compound, system, theory, remark, "log10 of the net rate per site in s⁻¹, ignoring competing reactions (150 °C)", "log10 of the net rate per site in s⁻¹, ignoring competing reactions (250 °C)", "log10 of the net rate per site in s⁻¹, ignoring competing reactions (350 °C)"
amorphous SiO2 with 4.1×10¹⁴ OH/cm², "reaction CoCp(CO)2 → Co(C5H5)(CO)* + CO (CoCp(CO)2 = dicarbonyl(cyclopentadienyl)cobalt) at a full inhibitor layer of acetic acid (bound by AcOH + OH* → C2H3O2* + H2O; 3.4 per nm²), less one molecule per cell,, 1.45 nm² slab cell, gas phase at 10 Pa", transition-state theory on rev-vdW-DF2//r²SCAN+rVV10, not checked against measurements; a higher saddle may lie on the way; no saddle was found; one patch of a glass that a learned potential made; the products lie above the transition state; the slab has a lower form; with estimated vibrations, -18.5, -14.9, -12.4